Computed values

Formula & Space group & Case & Functional & Total magnetic moment per cell [Bohr magnetons] & Largest local spin magnetic moment μ_spin [Bohr magnetons] \\
\hline
ordered In0.5Al0.5As0.25Sb0.75 & P1 & neutral As_i, 32 atoms per supercell & DFT (r2SCAN) & 1 & 0.243 \\
Ca7CuPt2O12 & C2 & H_O (site 3 of 6), substitution level 1/24 & DFT (r2SCAN) & 1 & 0.614 \\
hexagonal InGaO3 & P6_3/mmc & Hg_In, substitution level 1/8 & r²SCAN+D3(BJ) & 1 & 0.201 \\
HfSiO4 & I4_1/amd & Ir_Hf, substitution level 1/8 & r²SCAN+D3(BJ) & 1 & 0.540 \\